First-principles data

We ran r2SCAN on r2SCAN+rVV10 geometries on reacted SiH4 (split into SiH (on Ta) and 3 × H (on Ta)) on pristine tantalum (110) substrate (coverage 0.81 × 10¹⁴ cm⁻²) (remark: other products may be lower) and found that its surface work function in the presence of the adsorbate is 4.81 eV.

When intact adsorbed Ti(NMe2)4 on Mo(110)-(2×1)-O (θ = 1/2, 3-fold hollow sites) (coverage 0.89 × 10¹⁴ cm⁻²) is calculated with r2SCAN on r2SCAN+rVV10 geometries (remark: at best metastable, as a reacted form is lower), the surface work function in the presence of the adsorbate is 3.55 eV.

When the adsorbed product of the step CoCp(CO)2 → Co(C5H5)(CO)* + CO* on pristine copper (110) substrate (coverage 0.93 × 10¹⁴ cm⁻²) is calculated with r2SCAN on r2SCAN+rVV10 geometries (remark: the product may have lower forms), the surface work function in the presence of the adsorbate is 4.08 eV.

We ran r2SCAN on r2SCAN+rVV10 geometries on reacted HCOOH (split into CH2O (on W) and O (on W)) on W(110)-(2×1)-O (θ = 1/2, 3-fold hollow sites) (coverage 0.88 × 10¹⁴ cm⁻²) (remark: other products may be lower) and found that its surface work function in the presence of the adsorbate is 5.21 eV.

When intact adsorbed CH3 on bare C54-TiSi2(001) (coverage 0.64 per nm²) is calculated with r2SCAN on r2SCAN+rVV10 geometries (remark: the thin slab distorts; the surface is metastable, as it has a lower form), the surface work function in the presence of the adsorbate is 3.67 eV.

When intact adsorbed Cr(CO)6 on pristine ruthenium (0001) substrate (coverage 0.99 × 10¹⁴ cm⁻²) is calculated with r2SCAN on r2SCAN+rVV10 geometries (remark: at best metastable, as a reacted form is lower), the surface work function in the presence of the adsorbate is 5.22 eV.

When intact adsorbed HI on bare NiSi(010), in the setting Pnma, whose b is the shortest axis (coverage 0.89 per nm²) is calculated with r2SCAN on r2SCAN+rVV10 geometries (remark: the thin slab distorts; the surface is metastable, as it has a lower form; at best metastable, as a reacted form is lower), the surface work function in the presence of the adsorbate is 4.21 eV.

When intact adsorbed AsH3 on pristine platinum (111) substrate (coverage 0.94 × 10¹⁴ cm⁻²) is calculated with r2SCAN on r2SCAN+rVV10 geometries (remark: at best metastable, as a reacted form is lower), the surface work function in the presence of the adsorbate is 4.79 eV.